{"formula": "monoclinic Sc2S3 (scandium(III) sulfide)", "sg": "C2/c, no. 15", "case": "P on the S site (site 1 of 2), 1 in 30", "xc": "DD-r²SCANH", "computed widest gap near the Fermi level [eV]": 1.857, "computed gap between filled and empty levels [eV]": 1.857, "net spin moment of the cell [μB]": 1, "largest spin moment on one atom [μB]": 0.550, "observed": "undoped Sc2S3 (Fddd): band gap 2.8 eV"}
{"formula": "ZnAlPS", "case": "film, in (11-20) orientation,, about 13 Å thick (on the ordered crystal's own axes), with Sb for the outermost P", "xc": "HSE06", "computed band gap [eV]": 2.3}
{"formula": "orthorhombic Cd2OS", "sg": "Pnma, no. 62", "case": "neutral vacant Cd site (4-fold site), 32-atom cell", "xc": "r²SCAN", "remark": "doubtful: the moment doesn't fit the electron count, so bands are partly filled on this k-mesh", "net spin moment of the cell [μB]": 0.543, "largest spin moment on one atom [μB]": 0.109}
{"formula": "La2GeS5", "sg": "Pbam", "case": "(100) surface, 7.7 Å film", "xc": "r²SCAN+rVV10", "surface energy [J/m²]": 0.6}
{"formula": "TaSnPtS6", "sg": "P1", "case": "V substituting for Ta, 1 in 4", "xc": "SOGGA", "remark": "doubtful: it includes the strain energy of another functional's geometry", "substitution energy [eV]": -0.3}
{"formula": "hexagonal Cu11Al", "sg": "P-62m, no. 189", "xc": "SevenNet-0 (machine-learned potential)", "lowest optical phonon at the zone centre (negative if imaginary) [cm⁻¹]": 72.64}
{"formula": "orthorhombic K3Ta2NbO9", "sg": "Cmmm, no. 65", "case": "neutral interstitial F, 30-atom cell", "xc": "PBEsol", "computed gap between filled and empty levels [eV]": 0.734}
{"formula": "monoclinic Ta2CdBr6", "sg": "C2/m, no. 12", "xc": "HSE06+D3(BJ)", "computed band gap [eV]": 0.0}
{"formula": "monoclinic MgV2Cl6", "sg": "C2/m, no. 12", "case": "free-standing 2D crystal, 2 layers", "xc": "r²SCAN+D3(BJ)", "remark": "not the ground state", "cleavage energy [J/m²]": 0.2}
{"formula": "rhombohedral Nb2Fe3Co", "sg": "R-3m, no. 166", "case": "Ga on the Co site, 1 in 4", "xc": "OFR2", "remark": "doubtful: it includes the strain energy of another functional's geometry", "substitution energy [eV]": -0.9}
{"formula": "rhombohedral AsP3", "sg": "R3, no. 146", "case": "neutral interstitial H, 36-atom cell, As-rich", "xc": "LDA", "remark": "doubtful: it includes the strain energy of another functional's geometry", "formation energy [eV]": 0.6}
{"formula": "tetragonal Ca4AuZn", "sg": "P4/mmm, no. 123", "xc": "r²SCAN", "lattice constant a [Å]": 3.677, "lattice constant c [Å]": 13.27, "density [g/cm³]": 3.910, "mean distance to the nearest neighbour [Å]": 3.135, "shortest distance between two atoms [Å]": 3.120}
{"formula": "orthorhombic RhAsS", "sg": "Pca2_1, no. 29", "case": "(010) face, 11.5 Å film", "xc": "PBEsol+DMFT", "computed band gap [eV]": 0.4, "observed": "bulk RhAsS (phase not stated): band gap 1.2 eV"}
{"formula": "Zr6GaO", "sg": "R-3", "xc": "BEEF-vdW", "density of states within about 0.4 eV of the Fermi level [states/eV per atom]": 0.927}
{"formula": "ZnIn2Se4", "sg": "P-42m", "xc": "r²SCAN", "elastic constant C33 [GPa]": 56.04, "elastic constant C44 [GPa]": 30.73, "Poisson's ratio (Hill average)": 0.274, "longitudinal speed of sound in a polycrystal [km/s]": 3.608, "transverse speed of sound in a polycrystal [km/s]": 2.012, "elastic Debye temperature [K]": 221.6}
{"formula": "wurtzite zinc sulfide", "sg": "P6_3mc, no. 186", "case": "Te on the S site, 25% Te", "xc": "HSE06", "computed widest gap near the Fermi level [eV]": 1.192, "computed gap between filled and empty levels [eV]": 1.192, "observed": "undoped ZnS (2H, P63mc): band gap 3.91 eV (2 K, gap at Gamma)"}
{"formula": "monoclinic ordered HfS0.75SeTe0.25", "sg": "Pm, no. 6", "case": "neutral interstitial Li, 24-atom cell, from the pure elements", "xc": "PET-OMat-S (machine-learned potential)", "remark": "doubtful: it includes the strain energy of another functional's geometry", "formation energy [eV]": -1.4}
{"formula": "rhombohedral Sc3ZnN", "sg": "R-3c, no. 167", "case": "(10-10) face, 5.3 Å film", "xc": "PBEsol", "surface energy [J/m²]": 1.8}
{"formula": "monoclinic InAl5As6", "sg": "C2, no. 5", "case": "(100) face, 6.1 Å film", "xc": "r²SCAN+D4", "surface energy [J/m²]": 1.0}
{"formula": "monoclinic La3Au4Sn2", "sg": "C2/m, no. 12", "case": "(010) face, 9.4 Å film", "xc": "PBEsol", "surface energy [J/m²]": 1.2}
{"formula": "tetragonal V3Mo4", "sg": "I4/mmm, no. 139", "case": "(100) face, 7.6 Å film", "xc": "PBEsol", "surface energy [J/m²]": 3.5}
{"formula": "Au2Al", "case": "(001) film, about 11 Å thick", "xc": "WC", "density of states within about 0.2 eV of the Fermi level [states/eV per atom]": 0.294}
{"formula": "orthorhombic CsAuTe", "sg": "Pmma, no. 51", "case": "(001) face, 14.5 Å film", "xc": "r²SCAN", "electron affinity [eV]": 2.1}
{"formula": "monoclinic Pd5CuAl6", "sg": "P2/m, no. 10", "case": "neutral interstitial O, 24-atom cell", "xc": "HSE06", "density of states within about 0.4 eV of the Fermi level [states/eV per atom]": 0.206}